Simulation summary

Ag, (10-10) film, about 10 Å thick
functional: PBEsol
lattice parameter a: 2.865 angstrom
lattice parameter b: 4.695 angstrom
average distance from each atom to its closest neighbor: 2.820 angstrom
z_max − z_min of the atomic positions: 8.078 angstrom

InGa4As5 [Cm], Be_{Ga} defect (site 3 of 4), 1 in 12
functional: PBE
lattice parameter a: 7.088 angstrom
lattice parameter b: 4.093 angstrom
length of lattice vector c: 16.92 angstrom
average bond length at the dopant site (4 nearest neighbors): 2.316 angstrom
volume change per atom: -2.781 %

rhombohedral graphite (carbon), N_{C} defect, 2% N
functional: r2SCAN+rVV10
lattice parameter a: 2.454 angstrom
length of lattice vector c: 9.952 angstrom
average bond length at the dopant site (3 nearest neighbors): 1.406 angstrom
volume change per atom: -0.987 %

MgCdF4 [Cmmm]
functional: PBEsol
lattice parameter a: 6.963 angstrom
lattice parameter b: 6.969 angstrom
length of lattice vector c: 3.241 angstrom
density ρ: 4.492 g cm⁻³
average distance from each atom to its closest neighbor: 2.035 angstrom
minimum nearest-neighbour distance: 1.966 angstrom

Sn4Se3S5 [Cm]
functional: PBE+D3(BJ)
lattice parameter a: 12.92 angstrom
lattice parameter b: 7.466 angstrom
length of lattice vector c: 5.900 angstrom
density ρ: 5.090 g cm⁻³
average distance from each atom to its closest neighbor: 2.623 angstrom
lattice angle β of the conventional cell: 90.35 deg

SnGeSTe [Cm]
functional: PBEsol
lattice parameter a: 7.119 angstrom
lattice parameter b: 4.111 angstrom
length of lattice vector c: 7.251 angstrom
density ρ: 5.814 g cm⁻³
average distance from each atom to its closest neighbor: 2.787 angstrom
mean interatomic distance between sulfur and its 6 nearest neighbouring atoms: 2.827 angstrom

CoNiSi4 [Imma]
functional: PBE
lattice parameter a: 7.610 angstrom
lattice parameter b: 10.77 angstrom
length of lattice vector c: 7.615 angstrom

silver aluminium telluride (AgAlTe2) [I-42d], Sn_{Al} defect, 25% Sn
functional: r2SCAN
lattice parameter a: 6.426 angstrom
length of lattice vector c: 12.42 angstrom
average bond length at the dopant site (4 nearest neighbors): 2.921 angstrom
volume change per atom: 4.338 %

NbWS2Se2 [Pmm2], Cl_{Se} defect (next to 1 Nb and 2 W), 25% Cl
functional: PBE+D3(BJ)
lattice parameter a: 3.266 angstrom
lattice parameter b: 12.26 angstrom
length of lattice vector c: 5.652 angstrom
average bond length at the dopant site (3 nearest neighbors): 2.477 angstrom
volume change per atom: -1.515 %

Al4TaNb3O16 [Immm]
functional: r2SCAN
lattice parameter a: 6.380 angstrom
lattice parameter b: 6.492 angstrom
length of lattice vector c: 11.95 angstrom

InGaN2 [P-4m2]
functional: PBEsol
lattice parameter a: 3.334 angstrom
length of lattice vector c: 4.777 angstrom

RhCo4 [Immm]
functional: PBEsol
lattice parameter a: 2.536 angstrom
lattice parameter b: 3.487 angstrom
length of lattice vector c: 12.62 angstrom
density ρ: 10.08 g cm⁻³
average distance from each atom to its closest neighbor: 2.417 angstrom
minimum nearest-neighbour distance: 2.388 angstrom

chalcopyrite CuInSe2 [I-42d]
functional: PBEsol
lattice parameter a: 5.775 angstrom
length of lattice vector c: 11.59 angstrom
measured: a = 5.782, c = 11.564 Å (chalcopyrite)

MnFePdNi5 [Amm2]
functional: PBE
lattice parameter a: 3.612 angstrom
lattice parameter b: 7.242 angstrom
length of lattice vector c: 7.278 angstrom
density ρ: 8.909 g cm⁻³
average distance from each atom to its closest neighbor: 2.500 angstrom
mean interatomic distance between nickel and its 12 nearest neighbouring atoms: 2.557 angstrom

Ge4Si3C [P3m1]
functional: r2SCAN
lattice parameter a: 3.748 angstrom
length of lattice vector c: 12.41 angstrom
density ρ: 4.252 g cm⁻³
average distance from each atom to its closest neighbor: 2.242 angstrom
minimum nearest-neighbour distance: 2.000 angstrom

WMo3N4 [P-6m2], O substituting for N (next to 3 Mo and 3 W), 6.25% O
functional: PBEsol
lattice parameter a: 2.837 angstrom
length of lattice vector c: 11.40 angstrom
average bond length at the dopant site (6 nearest neighbors): 2.233 angstrom
volume change per atom: 0.485 %

Hg2ZnTe3 [Cm], Al_{Zn} defect, 1 in 5
functional: PBE
lattice parameter a: 7.988 angstrom
lattice parameter b: 13.84 angstrom
length of lattice vector c: 4.578 angstrom
average bond length at the dopant site (4 nearest neighbors): 2.685 angstrom
volume change per atom: 0.925 %

Ge4Si [C2/m]
functional: PBEsol
lattice parameter a: 13.21 angstrom
lattice parameter b: 3.990 angstrom
length of lattice vector c: 9.750 angstrom

Zr2AlC MAX phase [P63/mmc], B_{C} defect, 12.5% B
functional: r2SCAN
lattice parameter a: 3.331 angstrom
length of lattice vector c: 14.61 angstrom
average bond length at the dopant site (6 nearest neighbors): 2.343 angstrom
volume change per atom: 0.931 %

InAlPSb [R3m]
functional: PBE
lattice parameter a: 4.314 angstrom
length of lattice vector c: 21.00 angstrom
density ρ: 4.334 g cm⁻³
average distance from each atom to its closest neighbor: 2.510 angstrom
mean interatomic distance between antimony and its 4 nearest neighbouring atoms: 2.712 angstrom

WMoTe4 [Cm]
functional: rVV10
lattice parameter a: 14.39 angstrom
lattice parameter b: 3.605 angstrom
length of lattice vector c: 6.244 angstrom

Ba2ZrTiO6 [P4mm], N_{O} defect (next to 1 Ti and 1 Zr), 8.33% N
functional: PBE
lattice parameter a: 5.821 angstrom
length of lattice vector c: 4.286 angstrom
average bond length at the dopant site (2 nearest neighbors): 2.107 angstrom
volume change per atom: 1.249 %

KLiSnN2 [P-4m2], Sb_{Sn} defect, 1 in 6
functional: PBEsol
lattice parameter a: 3.716 angstrom
length of lattice vector c: 6.224 angstrom
average bond length at the dopant site (4 nearest neighbors): 2.060 angstrom
volume change per atom: 1.113 %

HgP4 [P21/c]
functional: r2SCAN
lattice parameter a: 5.506 angstrom
lattice parameter b: 5.258 angstrom
length of lattice vector c: 7.833 angstrom
density ρ: 4.960 g cm⁻³
average distance from each atom to its closest neighbor: 2.244 angstrom
lattice angle β of the conventional cell: 106.6 deg